With PBEsol+D3(BJ), we obtain for a P_i (q = 0) center in GaAl6PAs6 (R3m) (42-atom supercell) (remark: doubtful: the moment doesn't fit the electron count, so bands are partly filled on this k-mesh) a calculated energy of the lowest unoccupied state relative to the highest occupied state of 0.000 eV.
Calculations on an As_Bi center (site 1 of 3) in Bi3SbSe3Te3 (Cm) (site fraction 1/12) with rVV10 yield a calculated energy of the lowest unoccupied state relative to the highest occupied state of 0.119 eV.
Calculations on ordered Ta0.25Nb0.75As0.125P0.875 (Pm) with LAK yield a calculated energy of the lowest unoccupied state relative to the highest occupied state of 0.000 eV.
Calculations on Si substituting for Hg in stannite Cu2HgGeS4 (I-42m) (1 in 4) with HSE06 yield a calculated energy of the lowest unoccupied state relative to the highest occupied state of 0.000 eV and a largest atomic spin magnetic moment of 0.000 μ_B.
Calculations on a Re_Nb center in Nb3Al2C (P4_132) (site fraction 1/12) with HSE06 yield a calculated energy of the lowest unoccupied state relative to the highest occupied state of 0.000 eV.
Calculations on a Sb_Hf center in Rb2Ag2HfS4 (C222) (site fraction 1/4) with PBEsol yield a calculated energy of the lowest unoccupied state relative to the highest occupied state of 0.223 eV.
With HISS, we obtain for copper(II) tantalate (CuTa2O6) (P-1) (remark: not the ground state) a calculated energy of the lowest unoccupied state relative to the highest occupied state of 4.512 eV and a largest atomic spin magnetic moment of 0.808 μ_B.
Calculations on a neutral O vacancy (1-fold site) in TlAlMo2O8 (P-3m1) (36-atom cell) with GW (G₀W₀@r2SCAN) yield a calculated energy of the lowest unoccupied state relative to the highest occupied state of 3.626 eV.
With HSE06, we obtain for a Mn_In center (site 2 of 2) in indium vanadate-I (site fraction 1/4) a calculated energy of the lowest unoccupied state relative to the highest occupied state of 2.515 eV, a net μ_spin per cell of 4 μ_B and a largest atomic spin magnetic moment of 3.540 μ_B.
With PBEsol, we obtain for an Au_Cu center in Sr3Cu2Zn2Sb4 (P-3m1) (site fraction 1/8) a calculated energy of the lowest unoccupied state relative to the highest occupied state of 0.000 eV.
Calculations on vanadium replacing strontium in scheelite-type strontium molybdate (site fraction 1/8) with r2SCAN yield a calculated energy of the lowest unoccupied state relative to the highest occupied state of 1.174 eV.
With SCAN+rVV10, we obtain for a Hf_Pd (q = 0) center in HfPdSi (Pnma) (24-atom supercell) a calculated energy of the lowest unoccupied state relative to the highest occupied state of 0.000 eV.
Calculations on a P_Al (q = 0) center in ordered Ga0.75Al0.25P0.25As0.75 (Pmm2) (32-atom supercell) with WC yield a calculated energy of the lowest unoccupied state relative to the highest occupied state of 0.138 eV.
Calculations on Sc substituting for W in 2H-WTe2 (P63/mmc) (1 in 8) with r2SCAN yield a calculated energy of the lowest unoccupied state relative to the highest occupied state of 0.000 eV.
Calculations on a neutral S-on-Pt antisite in HfPtS4 (P-3m1) (24-atom cell) with LDA yield a calculated energy of the lowest unoccupied state relative to the highest occupied state of 0.000 eV.
Calculations on a Hg_Li center in RbLiCrO4 (P6_3) (site fraction 1/6) with evGW@r2SCAN yield a calculated energy of the lowest unoccupied state relative to the highest occupied state of 3.031 eV.